Computed values

C2H6Zn (space group P21/c)
functional: rVV10
energy of formation: -0.10 eV per atom

NbTi5HfSc (space group Amm2)
functional: MACE-MPA-0 (machine-learned potential)
energy of formation: 0.07 eV per atom

LiLuBaS2Te (space group Cmcm)
functional: r²SCAN
energy of formation: -1.97 eV per atom

MgBaTe2 (space group P4/mmm)
functional: PET-OMAD-S (machine-learned potential)
energy of formation: -1.07 eV per atom

1T-niobium diselenide
functional: rev-vdW-DF2
energy of formation: -0.85 eV per atom

HgFe5 (space group Cmmm)
functional: PBEsol
energy of formation: 0.24 eV per atom

InAg2AsS4 (space group Ama2)
functional: PET-MAD-S 1.6 (machine-learned potential)
energy of formation: -0.31 eV per atom

RbPbCl3 (space group I4/mcm)
functional: r²SCAN
energy of formation: -1.74 eV per atom

Cd2Pt3Fe (space group P4/mmm)
functional: r²SCAN
energy of formation: -0.38 eV per atom

Al4NiPtCu2 (space group Fmm2)
functional: HSE06
remark: doubtful: it includes the strain energy of another functional's geometry
energy of formation: -0.61 eV per atom

Ru4Sc3Sb (space group R-3m)
functional: r²SCAN
energy of formation: -0.61 eV per atom

CdNiF6 (space group R-3)
functional: HSE06
energy of formation: -1.85 eV per atom

CuRbF6 (space group R-3m)
functional: HSE06
energy of formation: -1.30 eV per atom

Ru4PtNi (space group Pm)
functional: MACE-MPA-0 (machine-learned potential)
energy of formation: 0.07 eV per atom

MoHf4Ge3 (space group I4/mcm)
functional: PET-MAD-S 1.6 (machine-learned potential)
energy of formation: -0.64 eV per atom

Zr2Hf2S7Se (space group Cm)
functional: AM05
remark: doubtful: it includes the strain energy of another functional's geometry
energy of formation: -1.56 eV per atom

V2Sn2SSe7 (space group P3m1)
functional: SOGGA
remark: doubtful: it includes the strain energy of another functional's geometry
energy of formation: -0.34 eV per atom

NbW2S5Te (space group P3m1)
functional: HSE06+D3(BJ)
energy of formation: -0.91 eV per atom

TaHfO4 (space group C2/m)
functional: r²SCAN
energy of formation: -3.26 eV per atom

Cu2SiSe4 (space group I-42m)
functional: SOGGA
energy of formation: -0.19 eV per atom

Sc4CAs2 (space group I4/mmm)
functional: PET-OMat-S (machine-learned potential)
energy of formation: -0.97 eV per atom

Cu4Ge2Se3S3 (space group Pmm2), 56% unlike-species pairs, Pmm2 ordering
functional: SCAN
remark: doubtful: it includes the strain energy of another functional's geometry
energy of formation: -0.33 eV per atom

InGa3N4 (space group R3m)
functional: SevenNet-0 (machine-learned potential)
energy of formation: -0.31 eV per atom

Hg3RhHf2 (space group P4mm)
functional: MS2
energy of formation: -0.30 eV per atom